{"compound": "cyclic CCCHCH(O)CH adsorbed on the Ir(100) surface", "method": "rev-vdW-DF2", "shortest bond from adsorbate O to surface Ir [Å]": 2.20, "shortest bond from adsorbate C to surface Ir [Å]": 2.06, "O-C bond length within the adsorbate [Å]": 1.50, "longest C-H bond length within the adsorbate [Å]": 1.10, "longest C-C bond length within the adsorbate [Å]": 1.54}
{"compound": "a-InGaO (In:Ga = 1:2)", "system": "O atom (bonded to 2 In and 1 Ga; 2.61 Å from the defect) at an O vacancy holding one H (charge +1; as H on metal; the missing O was bonded to 2 Ga; nearest metals Ga at 1.8 Å, Ga at 2.0 Å, Ga at 2.7 Å, In at 3.3 Å and In at 3.6 Å)", "method": "HSE06 on r2SCAN geometries", "remark": "such values missed their lab check; a learned potential made the glass", "quadrupole coupling C_Q of ¹⁷O [MHz]": 5.87}
{"compound": "reaction Al(C2H5)2(hfac)* → Al(C2H5)(hfac)* + C2H5* on Al/Cu-terminated θ-CuAl2(101)", "system": "hfac: hexafluoroacetylacetonate", "method": "harmonic transition-state theory on RPBE//rev-vdW-DF2", "remark": "an earlier saddle may be higher; further bonds break past the saddle; the reactant is unbound in this method, so this means little", "log10 of the forward rate constant in s⁻¹ (200 °C)": 11.1, "log10 of the forward rate constant in s⁻¹ (300 °C)": 11.5, "log10 of the forward rate constant in s⁻¹ (400 °C)": 11.8}
{"compound": "zircon-type O4SiZr", "system": "Pt_i", "method": "HSE06", "distance from the Pt atom to its nearest neighbour, Si (charge -3) [Å]": 2.21}